formula & space group & method & remark & result & measured \\
\hline
GeS & Pmma & r²SCAN+rVV10 & has imaginary modes; may be too low, without LO-TO splitting & highest phonon frequency 429 cm-1 & - \\
triclinic Ba2 Fe3 O8 & P$\bar{1}$, No. 2 & r²SCAN+U & - & highest phonon frequency 706 cm-1; highest longitudinal phonon frequency at gamma 701 cm-1; mean phonon frequency 330 cm-1; Debye temperature of the mean phonon frequency 632 K; widest phonon gap 0 cm-1; zero point energy 61.3 meV/atom & - \\
cubic B6 Mg4 O12 Se1 & I$\bar{4}$3m, No. 217 & r2SCAN meta-GGA & - & highest phonon frequency 1163 cm-1; highest longitudinal phonon frequency at gamma 1145 cm-1; mean phonon frequency 585 cm-1; Debye temperature of the mean phonon frequency 1123 K; widest phonon gap 27 cm-1; zero point energy 108.9 meV/atom & - \\
Cd2SnGeP4 & I-4 & r2SCAN meta-GGA & - & highest phonon frequency 377 cm-1; highest longitudinal phonon frequency at gamma 377 cm-1; mean phonon frequency 210 cm-1; Debye temperature of the mean phonon frequency 403 K; widest phonon gap 63 cm-1; zero point energy 39.1 meV/atom & - \\
orthorhombic Er2 Pd2 Te2 Y5 & Imm2, No. 44 & r2SCAN meta-GGA & - & highest phonon frequency 166 cm-1; mean phonon frequency 106 cm-1; Debye temperature of the mean phonon frequency 203 K; widest phonon gap 0 cm-1; zero point energy 19.7 meV/atom; isochoric specific heat at 298 K 0.215 J/(g K) & - \\
monoclinic F4 Mn1 Zn1 & P2$_1$/c, No. 14 & r²SCAN+U & - & highest phonon frequency 503 cm-1; mean phonon frequency 247 cm-1; Debye temperature of the mean phonon frequency 475 K; widest phonon gap 0 cm-1; zero point energy 46.0 meV/atom; isochoric specific heat at 298 K 0.665 J/(g K) & - \\
orthorhombic Ag2 Si1 Te3 & Cmc2$_1$, No. 36 & r²SCAN+rVV10 & - & highest phonon frequency 386 cm-1; highest longitudinal phonon frequency at gamma 378 cm-1; mean phonon frequency 131 cm-1; Debye temperature of the mean phonon frequency 251 K; widest phonon gap 118 cm-1; zero point energy 24.3 meV/atom & - \\
Na3SbO4 & P2/c & r2SCAN meta-GGA & - & highest phonon frequency 682 cm-1; highest longitudinal phonon frequency at gamma 682 cm-1; mean phonon frequency 325 cm-1; Debye temperature of the mean phonon frequency 623 K; widest phonon gap 0 cm-1; zero point energy 60.4 meV/atom & - \\
tetragonal Mg1 Rh4 Ti1 Zn2 & P4/mmm, No. 123 & r2SCAN meta-GGA & - & highest phonon frequency 329 cm-1; mean phonon frequency 186 cm-1; Debye temperature of the mean phonon frequency 356 K; widest phonon gap 42 cm-1; zero point energy 34.5 meV/atom; isochoric specific heat at 298 K 0.302 J/(g K) & - \\
rhombohedral Li7 O6 Ta1 & R3, No. 146 & r2SCAN meta-GGA & - & highest phonon frequency 811 cm-1; highest longitudinal phonon frequency at gamma 798 cm-1; mean phonon frequency 415 cm-1; Debye temperature of the mean phonon frequency 797 K; widest phonon gap 28 cm-1; zero point energy 77.3 meV/atom & - \\
monoclinic Co1 O6 Rh1 Sr3 & C2/c, No. 15 & r²SCAN+U & - & highest phonon frequency 632 cm-1; highest longitudinal phonon frequency at gamma 630 cm-1; mean phonon frequency 288 cm-1; Debye temperature of the mean phonon frequency 552 K; widest phonon gap 19 cm-1; zero point energy 53.5 meV/atom & - \\
monoclinic Cs$_2$HPO$_4$·2H$_2$O & P2$_1$/c, No. 14 & r2SCAN meta-GGA & - & highest phonon frequency 3454 cm-1; highest longitudinal phonon frequency at gamma 3454 cm-1; mean phonon frequency 834 cm-1; Debye temperature of the mean phonon frequency 1601 K; widest phonon gap 1090 cm-1; zero point energy 155.2 meV/atom & - \\
monoclinic Cd1 Hg1 O2 & C2/m, No. 12 & r2SCAN meta-GGA & - & highest phonon frequency 712 cm-1; highest longitudinal phonon frequency at gamma 697 cm-1; mean phonon frequency 251 cm-1; Debye temperature of the mean phonon frequency 481 K; widest phonon gap 190 cm-1; zero point energy 46.6 meV/atom & - \\
triclinic Cu1 O6 Y3 & P$\bar{1}$, No. 2 & r2SCAN meta-GGA & - & highest phonon frequency 674 cm-1; highest longitudinal phonon frequency at gamma 674 cm-1; mean phonon frequency 337 cm-1; Debye temperature of the mean phonon frequency 646 K; widest phonon gap 0 cm-1; zero point energy 62.6 meV/atom & - \\
monoclinic Cr3 Cu1 O8 & C2/m, No. 12 & r²SCAN+U & - & highest phonon frequency 971 cm-1; highest longitudinal phonon frequency at gamma 958 cm-1; mean phonon frequency 404 cm-1; Debye temperature of the mean phonon frequency 775 K; widest phonon gap 245 cm-1; zero point energy 75.1 meV/atom & - \\
HgC4N2H4Cl2 & Imma & r²SCAN+rVV10 & - & highest phonon frequency 3232 cm-1; mean phonon frequency 904 cm-1; Debye temperature of the mean phonon frequency 1735 K; widest phonon gap 1595 cm-1; zero point energy 168.2 meV/atom; isochoric specific heat at 298 K 0.456 J/(g K) & - \\
orthorhombic monolithium phosphate & Pna2$_1$, No. 33 & r2SCAN meta-GGA & - & highest phonon frequency 3289 cm-1; highest longitudinal phonon frequency at gamma 3289 cm-1; mean phonon frequency 789 cm-1; Debye temperature of the mean phonon frequency 1513 K; widest phonon gap 1336 cm-1; zero point energy 146.7 meV/atom & - \\
BaTeSe & Cc & r²SCAN+rVV10 & - & highest phonon frequency 206 cm-1; highest longitudinal phonon frequency at gamma 180 cm-1; mean phonon frequency 92 cm-1; Debye temperature of the mean phonon frequency 176 K; widest phonon gap 38 cm-1; zero point energy 17.1 meV/atom & - \\
orthorhombic B1 H1 Na2 O3 & Pnma, No. 62 & r2SCAN meta-GGA & - & highest phonon frequency 2697 cm-1; highest longitudinal phonon frequency at gamma 2697 cm-1; mean phonon frequency 619 cm-1; Debye temperature of the mean phonon frequency 1187 K; widest phonon gap 930 cm-1; zero point energy 115.1 meV/atom & - \\
MgAl2O4 spinel & Fd-3m & r2SCAN meta-GGA & - & highest phonon frequency 855 cm-1; highest longitudinal phonon frequency at gamma 855 cm-1; mean phonon frequency 474 cm-1; Debye temperature of the mean phonon frequency 908 K; widest phonon gap 0 cm-1; zero point energy 88.1 meV/atom & Debye temperature = 861.4 K (spinel, single crystal, 298 K, from elastic constants, Hill average from single-crystal elastic constants) \\
cubic Ba1 O12 Sn4 Zn3 & Im$\bar{3}$, No. 204 & r2SCAN meta-GGA & - & highest phonon frequency 689 cm-1; highest longitudinal phonon frequency at gamma 689 cm-1; mean phonon frequency 330 cm-1; Debye temperature of the mean phonon frequency 633 K; widest phonon gap 43 cm-1; zero point energy 61.4 meV/atom & - \\
ottemannite ditin trisulfide & Pnma, No. 62 & r²SCAN+rVV10 & - & highest phonon frequency 323 cm-1; mean phonon frequency 186 cm-1; Debye temperature of the mean phonon frequency 357 K; widest phonon gap 16 cm-1; zero point energy 34.6 meV/atom; isochoric specific heat at 298 K 0.345 J/(g K) & - \\
SrZn2O3 & Immm & r2SCAN meta-GGA & - & highest phonon frequency 647 cm-1; highest longitudinal phonon frequency at gamma 647 cm-1; mean phonon frequency 267 cm-1; Debye temperature of the mean phonon frequency 511 K; widest phonon gap 52 cm-1; zero point energy 49.6 meV/atom & - \\
orthorhombic As1 Ca2 Cl1 O4 & Pbcm, No. 57 & r2SCAN meta-GGA & - & highest phonon frequency 904 cm-1; highest longitudinal phonon frequency at gamma 898 cm-1; mean phonon frequency 334 cm-1; Debye temperature of the mean phonon frequency 640 K; widest phonon gap 298 cm-1; zero point energy 62.0 meV/atom & - \\
monoclinic Hg3 S2 Se1 & Cc, No. 9 & r²SCAN+rVV10 & may be too low, without LO-TO splitting & highest phonon frequency 280 cm-1 & - \\
LiNi(SO4)F & P-1 & r²SCAN+U & - & highest phonon frequency 1240 cm-1; highest longitudinal phonon frequency at gamma 1238 cm-1; mean phonon frequency 459 cm-1; Debye temperature of the mean phonon frequency 881 K; widest phonon gap 335 cm-1; zero point energy 85.4 meV/atom & - \\
AuAsO4 & C2/c & r2SCAN meta-GGA & - & highest phonon frequency 882 cm-1; highest longitudinal phonon frequency at gamma 877 cm-1; mean phonon frequency 402 cm-1; Debye temperature of the mean phonon frequency 771 K; widest phonon gap 142 cm-1; zero point energy 74.7 meV/atom & - \\
orthorhombic Cd1 Cs1 Gd1 Se3 & Cmcm, No. 63 & r²SCAN+rVV10 & - & highest phonon frequency 216 cm-1; highest longitudinal phonon frequency at gamma 216 cm-1; mean phonon frequency 110 cm-1; Debye temperature of the mean phonon frequency 211 K; widest phonon gap 0 cm-1; zero point energy 20.5 meV/atom & - \\
cubic Ge1 Hf1 Ni1 & F$\bar{4}$3m, No. 216 & r2SCAN meta-GGA & - & highest phonon frequency 274 cm-1; highest longitudinal phonon frequency at gamma 274 cm-1; mean phonon frequency 184 cm-1; Debye temperature of the mean phonon frequency 352 K; widest phonon gap 19 cm-1; zero point energy 34.2 meV/atom & - \\
orthorhombic Ba2 Mg1 S5 Sn1 & Cmc2$_1$, No. 36 & r²SCAN+rVV10 & - & highest phonon frequency 385 cm-1; mean phonon frequency 178 cm-1; Debye temperature of the mean phonon frequency 341 K; widest phonon gap 10 cm-1; zero point energy 33.1 meV/atom; isochoric specific heat at 298 K 0.360 J/(g K) & - \\
orthorhombic Cr1 Ga1 Se3 & Cmc2$_1$, No. 36 & r²SCAN+rVV10 & - & highest phonon frequency 303 cm-1; highest longitudinal phonon frequency at gamma 303 cm-1; mean phonon frequency 174 cm-1; Debye temperature of the mean phonon frequency 334 K; widest phonon gap 17 cm-1; zero point energy 32.4 meV/atom & - \\
SrZn(SeO4)2 & R-3 & r2SCAN meta-GGA & - & highest phonon frequency 918 cm-1; highest longitudinal phonon frequency at gamma 915 cm-1; mean phonon frequency 375 cm-1; Debye temperature of the mean phonon frequency 718 K; widest phonon gap 350 cm-1; zero point energy 69.7 meV/atom & - \\